First-principles data

Within vdW-DF2, 4H-ZnS (2.5 GPa) is found to have a calculated direct band gap of 1.750 eV. In the lab, ZnS (4H, P63mc) at ambient pressure shows a band gap of 3.85 eV. CaAgSbO4 (I-4) (on the lattice of CaAgAsO4) was studied in vdW-DF-cx (remark: doubtful: it relaxed to a cell whose proportions differ from the given one's by over 8%), where its calculated direct band gap equals 0.951 eV. Within HSE06, BaBS3 (#1) is found to have a calculated direct band gap of 2.546 eV. Within TASK, SrF2 (#189) is found to have a calculated direct band gap of 9.729 eV.